Formula	Case	Theory	Remark	Result
clean Pt(111)	one impact of a neutral 4 eV Xe atom, 45° off-normal incidence, aimed along a line 1.63 Å from one top-layer Pt atom and 1.95 Å from another, substrate temperature 0 K, depths relative to the highest substrate atom, negative above it	r²SCAN molecular dynamics	one trajectory, not a mean	slab KE at t = 501.9 fs 0.45 eV
bare W(100)	one impact of a neutral 8 eV He atom, incident along the normal, on a line that passes 0.70 Å from W at the top and 1.64 Å from W 1.5 Å below the top, slab at 0 K, depths below the host's highest atom, negative above it	r²SCAN molecular dynamics	one trajectory, not a mean	slab KE at t = 19.8 fs 0.35 eV; slab KE at t = 23.5 fs 0.34 eV; slab KE at t = 30.5 fs 0.32 eV; slab KE at t = 37.4 fs 0.26 eV; slab KE at t = 40.8 fs 0.23 eV; slab KE at t = 47.6 fs 0.18 eV
initially clean Si(100)-p(2×2) buckled-dimer surface with Cl at a coverage of 10.2 × 10¹⁴ cm⁻²	one impact of a neutral 25 eV Ar atom, incident along the normal, aimed at a point 0.1 Å from the middle of the widest gap between the top atoms, on a line that passes 0.29 Å from Cl 1.1 Å below the top and 0.60 Å from Si 3.0 Å below the top, slab at 0 K, depths below the host's highest atom, negative above it	r²SCAN molecular dynamics	one trajectory, not a mean	slab KE at t = 350.9 fs 6.64 eV; slab KE at t = 434.9 fs 6.60 eV